First-principles data

With MACE-MPA-0 (machine-learned potential), we obtain for La replacing Ce (LaCe) in CeMnNi₄ in F4̄3m (on 1 of 4 sublattice sites) a ΔE_sub of 0.6 eV.
Calculations on Sb replacing Se (SbSe) (next to 1 Hf and 2 Sn) in Hf₂ZrSn₂Se₁₀ in P1̄ (on 1 of 20 sublattice sites) with rev-vdW-DF2 (remark: doubtful: it includes the strain energy of another functional's geometry) yield a ΔE_sub of 0.8 eV.